Simulation summary

1. 4H-silicon carbide, defect pair of carbon-site chlorine and antisite silicon on the carbon sublattice (Cl_C–Si_C), polytype: 4H, defect charge: +2, total spin: 1/2, sites: hexagonal C and quasi-cubic C, approx. defect point group: Cs: PBEsol on HSE06 geometries N↑ − N↓ summed over all C atoms 0.29 electrons, N↑ − N↓ summed over all Cl atoms 0.02 electrons, N↑ − N↓ summed over all Si atoms 0.69 electrons